Calculated properties

## alpha-Al<sub>2</sub>O<sub>3</sub>, P<sub>Al</sub>, -1 charge state, S = 1/2, symmetry close to C3
PBEsol on HSE06 geometries results
total spin population on the Al atoms: 0.03 electrons
total spin population on the O atoms: 0.33 electrons
total spin population on the P atoms: 0.64 electrons

## wurtzite AlN (space group P6<sub>3</sub>mc), Al<sub>N</sub>, charge state +1, total spin 3/2, approximate point group C3v
PBEsol on HSE06 geometries results
total spin population on the Al atoms: 2.12 electrons
total spin population on the N atoms: 0.88 electrons